* rhombohedral U3N4S (space group #166): hybrid DFT (HSE06) magnetization M 0.50 μ_B/atom
* tetragonal Ra2BeF6 (space group #139): r²SCAN0 theoretical bandgap 10.44 eV
* chalcopyrite LiInTe2: r²SCAN+rVV10 D_calc 4.79 g/cc, energy above the convex hull of competing phases -31 meV/atom, cohesive energy 3.07 eV per atom [measured: density = 4.87 g/cm³ (tetragonal)]
* tetragonal Gd2MgSi2 (space group #127): DFT (PBE) maximum on-site magnetic moment 7.02 Bohr magnetons, saturation magnetic polarisation J_s 0.00 T, spin polarization ratio at the Fermi energy (absolute value) 0.0 %, min(E_non-FM) − E_FM -8 meV per magnetic atom
* orthorhombic K2LiAlP2 (space group #72): HSEsol theoretical bandgap 2.62 eV
* Hf2CS MAX phase: DFT (r2SCAN) D_calc 11.20 g/cc, energy above the convex hull of competing phases -45 meV/atom, cohesive energy 7.31 eV per atom, DOS at the Fermi level 0.14 per eV per atom
* ScTiRh2 (space group Fm-3m): DFT (r2SCAN) volume per atom 15.6 Å3/atom
* monoclinic LiFe2O2(BO3) (space group #10), element: Li: r²SCAN+U average binding energy of the Li atoms 4.87 eV per atom, average open-circuit voltage (OCV) for full lithium removal 4.87 V, Li-induced volumetric strain with respect to the empty framework 2.5 %, decomposition energy after full lithium extraction (negative if stable) 176 meV/atom, voltage averaged over the extraction of all lithium 4.87 V
* orthorhombic Yb2FeP2 (space group #72): DFT (r2SCAN) maximum on-site magnetic moment 2.79 Bohr magnetons, saturation magnetic polarisation J_s 0.00 T, spin polarization ratio at the Fermi energy (absolute value) 0.0 %, min(E_non-FM) − E_FM -18 meV per magnetic atom
* rhombohedral BaPbF6 (space group #148): r²SCAN+rVV10 D_calc 6.52 g/cc, energy above the convex hull of competing phases -24 meV/atom, cohesive energy 4.34 eV per atom
* ZrPd2Si2 (space group I4/mmm), no spin: DFT (PBE) shear modulus of elasticity 56 GPa, elastic modulus (E) 151 GPa
* stishovite (SiO2) (space group #136): DFT (PBE) D_calc 4.13 g/cc, cohesive energy 6.19 eV per atom [measured: density = 4.28 g/cm³ (stishovite, 298 K, crystallographic), cohesive energy = 1809.7 kJ/mol (stishovite, 298 K, enthalpy of atomisation from thermochemical data)]